Calculated properties

crystal	symmetry	theory	surface-to-bulk band gap ratio (semilocal DFT) [%]
tetragonal Y₂O₂Te	I4/mmm, tetragonal	derived from a search for surface states (r²SCAN)	95
trigonal Ba₃Mg₆Bi₅Sb	P3m1, trigonal	derived from a search for surface states (r²SCAN)	100